Calculated properties

r2SCAN predicts that the (11-20) surface of Pb4CdS3Se2 [R3m] (6.2 Å film) (remark: doubtful: the cell's symmetry or starting geometry may have kept it from a lower structure) has an IP of 4.83 eV.
HSE12 predicts that a (110) slab of Ba4SbBr5 [C2/m] (4.7 Å thin film) has an IP of 4.23 eV.
PBEsol predicts that a (11-20) slab of MgZn2O3 [P-3m1] (7.5 Å thin film) has an IP of 4.80 eV.
PBEsol predicts that a (100) slab of LaInOSe2 [P4/nmm] (8.2 Å thin film) has an IP of 4.61 eV.
HSE06 predicts that a (001) slab of Mg2SiO4 [Fddd] (10.8 Å thin film) has an IP of 7.93 eV.
r2SCAN predicts that a neutral nitrogen-on-carbon antisite defect (next to 1 H) in a sheet of CuC3NH4I (40 atoms/cell) (remark: doubtful) has an IP of 4.28 eV.
r2SCAN predicts that a (010)-oriented film of NaGaO2 (t ≈ 7 Å, outermost Na atoms replaced with K) has an IP of 5.05 eV.
HSE06 gives a 2D slab of BiIn3Te6 an IP of 4.79 eV.
PBE0@PBE predicts that a (100) slab of K2HOBr [P21/m] (6.3 Å thin film) has an IP of 6.20 eV.
HSE06 predicts that a (010) slab of NaNiO2 [P21/c] (13.5 Å thin film) has an IP of 5.05 eV.
HSE06 predicts that antimony substituting for sulfur (next to 2 Te and 1 Zr) in a sheet of ZrTeS4 (1 of 48 replaced) (remark: doubtful: the cells may differ in a second way, such as a distortion that only some of them made, so their differences needn't come from the stated change) has an IP of 6.48 eV.
r2SCAN gives a 2D slab of AlSCl [P3m1] (2 layers thick) (remark: doubtful) an IP of 8.19 eV.
r2SCAN predicts that a (110) slab of CsTiSeS2 [P-1] (3.4 Å thin film) has an IP of 3.36 eV.
r2SCAN predicts that a 2D slab of VPt3S3Se5 [Cm] (1 layer thick) (remark: doubtful) has an IP of 5.57 eV.
optB88-vdW predicts that a (010) slab of Sr5N2S2 [C2/m] (9.7 Å thin film) has an IP of 3.18 eV.
LDA gives a (001) slab of Rb2MoO2S2 [C2/c] (4.2 Å thin film) an IP of 5.64 eV.